crystal & symmetry & system & observed & functional & ionization energy [eV] \\
\hline
SrMn2P2O8(100) surface & #2 & outermost layer Sr, subsurface Mn, from the bulk band edges & - & r2SCAN+U & 5.4 \\
ZrZnMgO4(110) surface & #74 & outermost layer half a plane of Zn, subsurface MgZrO4, from the bulk band edges & - & HSE & 6.7 \\
CdCs3Cl5(110) surface & #140 & outermost layer Cs2Cl2, subsurface CsCl2, from the bulk band edges & - & r2SCAN+rVV10 & 6.3 \\
MgTeO4 & P2/c & (001) surface, ending in O over O and MgTe, from the bulk band edges & - & r²SCAN & 8.0 \\
MgKP(001) surface & #129 & outermost layer K, subsurface P, from the bulk band edges & - & HSE & 2.2 \\
ZrSrSi2O7(010) surface & #14 & outermost layer SrZr, subsurface O, from the bulk band edges & - & r²SCAN & 5.5 \\
monoclinic palladium diselenide(001) surface & - & outermost layer Se, subsurface Pd, from the bulk band edges & - & r²SCAN & 5.3 \\
BaNb2O3(PO4)2 & R-3c & (10-14) surface, ending in O over O, O and Nb, from the bulk band edges & - & HSE & 10.2 \\
Cu2LuO4(11-1) surface & #15 & outermost layer O, subsurface LuO, from the bulk band edges & - & HSE & 6.5 \\
hexagonal tungsten silicide(10-10) surface & #180 & outermost layer half a plane of Si, subsurface W, from the bulk band edges & - & HSE & 4.3 \\
SrKPS4(210) surface & #62 & outermost layer K, subsurface S, from the bulk band edges & - & HSE & 5.7 \\
niobia(001) surface & #5 & outermost layer O, subsurface Nb, from the bulk band edges & Nb2O5 (phase not stated): ionisation energy = 7.79 eV & r²SCAN & 9.0 \\